With GFN1-xTB (tight binding), we obtain for GeSi₂ (I4̄m2, tetragonal) (+2% axial strain in the [001] direction) a V/N of 22.9 A^3/atom. With DFT-PBEsol, we obtain for TaTiRu3Co3 (P4mm) (-3% biaxial strain in the (001) plane) a V/N of 12.4 A^3/atom.